DFT results

DFT-r2SCAN predicts that P replacing S (PS) in Ga2S2Te [#109] (1 in 12) has a unit cell dimension a of 7.126 Å, a unit-cell parameter c of 10.31 Å, an avg. dopant–NN distance (3 neighbors) of 2.335 Å and a relative change in mean atomic volume of 0.357 %.

DFT-r2SCAN gives In replacing Cd (InCd) (site 2 of 3) in ordered Zn0.5Cd0.5Te [#156] (16.7% In) a unit cell dimension a of 4.453 Å, a unit-cell parameter c of 22.55 Å, an avg. dopant–NN distance (4 neighbors) of 2.983 Å and a relative change in mean atomic volume of 1.323 %.

DFT-r2SCAN predicts that KCu2TaSe4 [Pm] has a unit cell dimension a of 5.674 Å, a b-axis length of 7.748 Å and a unit-cell parameter c of 9.974 Å.

DFT-r2SCAN predicts that vanadium replacing Hf in ordered Hf2Ge0.5Si0.5 [#124] (1 in 16) has a unit cell dimension a of 6.529 Å, a unit-cell parameter c of 5.218 Å, an avg. dopant–NN distance (15 neighbors) of 3.139 Å and a relative change in mean atomic volume of -1.736 %.

DFT-PBEsol predicts that Al4Sb3P [P-43m] has a unit cell dimension a of 5.989 Å.

DFT-r2SCAN gives CuAsO4 [#109] a unit cell dimension a of 6.314 Å, a unit-cell parameter c of 5.744 Å, a density of 5.873 g/cm³, a mean nearest-neighbour (NN) spacing of 1.820 Å and a smallest interatomic separation of 1.796 Å.

DFT-HSE06 gives Ba2MgAs2 [Cmc21] a unit cell dimension a of 4.591 Å, a b-axis length of 17.37 Å, a unit-cell parameter c of 8.191 Å, a density of 4.564 g/cm³, a mean nearest-neighbour (NN) spacing of 2.933 Å and a smallest interatomic separation of 2.706 Å.

DFT-r2SCAN predicts that Co replacing Ru (CoRu) (next to 4 Al and 4 Ti) in Ti2Ru3IrAl2 [#123] (1 in 12) has a unit cell dimension a of 3.023 Å, a unit-cell parameter c of 12.06 Å, an avg. dopant–NN distance (8 neighbors) of 2.589 Å and a relative change in mean atomic volume of -0.690 %.

DFT-PBEsol predicts that Zr replacing Eu (ZrEu) (site 3 of 3) in B-type europium sesquioxide (1 in 12) has a unit cell dimension a of 14.06 Å, a b-axis length of 3.552 Å, a unit-cell parameter c of 8.712 Å, an avg. dopant–NN distance (6 neighbors) of 2.149 Å and a relative change in mean atomic volume of -0.660 %.

DFT-r2SCAN gives ThSnI6 [#163] a unit cell dimension a of 7.688 Å and a unit-cell parameter c of 14.16 Å.

DFT-r2SCAN predicts that S replacing N (SN) (next to 4 Sc) in ordered Sc0.5Al0.5N [#160] (1 in 16) has a unit cell dimension a of 3.278 Å, a unit-cell parameter c of 32.98 Å, an avg. dopant–NN distance (4 neighbors) of 2.427 Å and a relative change in mean atomic volume of 3.142 %.

DFT-r2SCAN gives FeCo4Ni4 [#139] a unit cell dimension a of 7.386 Å, a unit-cell parameter c of 3.543 Å, a density of 9.044 g/cm³, a mean nearest-neighbour (NN) spacing of 2.448 Å and a smallest interatomic separation of 2.445 Å.

r2SCAN+rVV10 gives Ni substituting for Pt in 1T-PtS2 [P-3m1] (1 in 9) a unit cell dimension a of 3.529 Å, a unit-cell parameter c of 5.139 Å, an avg. dopant–NN distance (6 neighbors) of 2.291 Å and a relative change in mean atomic volume of -1.026 %.

DFT-r2SCAN predicts that Sb replacing Mn (SbMn) in MnNi3S4 [#215] (1 in 4) has a unit cell dimension a of 5.103 Å, an avg. dopant–NN distance (4 neighbors) of 2.473 Å and a relative change in mean atomic volume of -0.248 %.

DFT-r2SCAN predicts that Al replacing Co (AlCo) in CdCo2F6 [#162] (1 in 6) has a unit cell dimension a of 5.226 Å, a unit-cell parameter c of 4.797 Å, an avg. dopant–NN distance (6 neighbors) of 1.817 Å and a relative change in mean atomic volume of -0.854 %.

DFT-r2SCAN gives Ir7Cu [#225] a unit cell dimension a of 7.648 Å.

DFT-r2SCAN predicts that Hf substituting for Sr (site 3 of 3) in Sr5CaZn6 [C2/m] (1 in 15) has a unit cell dimension a of 5.377 Å, a b-axis length of 16.16 Å, a unit-cell parameter c of 7.629 Å, an avg. dopant–NN distance (14 neighbors) of 3.271 Å and a relative change in mean atomic volume of -3.074 %.

DFT-r2SCAN gives La2Pt4GaAl3 [P-4m2] a unit cell dimension a of 4.342 Å and a unit-cell parameter c of 10.34 Å.

r2SCAN+D3(BJ) gives Sc substituting for Zr (next to 6 S) in Zr3S3Se2Te [P3m1] (1 in 12) a unit cell dimension a of 3.751 Å, a unit-cell parameter c of 18.13 Å, an avg. dopant–NN distance (6 neighbors) of 2.591 Å and a relative change in mean atomic volume of -1.492 %.

r2SCAN+D3(BJ) predicts that ordered SnS0.8Se1.2 [#156] has a unit cell dimension a of 3.759 Å and a unit-cell parameter c of 30.59 Å.

DFT-r2SCAN gives Sb replacing Si (SbSi) (site 4 of 4) in Sn4Si4CGe7 [#1] (1 in 8) a unit cell dimension a of 4.066 Å, a b-axis length of 7.005 Å, a unit-cell parameter c of 13.89 Å, an average distance from the dopant site to its nearest neighbor of 2.227 Å and a relative change in mean atomic volume of 2.525 %.

DFT-r2SCAN gives ordered BaMg0.75Zn0.25 [#123] a unit cell dimension a of 4.227 Å and a unit-cell parameter c of 17.77 Å.

DFT-r2SCAN gives Mg4Al7Ge [#5] (middle pair) a unit cell dimension a of 5.921 Å, a b-axis length of 24.57 Å, a unit-cell parameter c of 5.923 Å and a minimum distance between the two germanium atoms of 4.109 Å.

DFT-PBEsol gives Ni replacing Ir (NiIr) in Hf2MnIr [#225] (1 in 8) a unit cell dimension a of 6.350 Å, an avg. dopant–NN distance (8 neighbors) of 2.716 Å and a relative change in mean atomic volume of -0.565 %.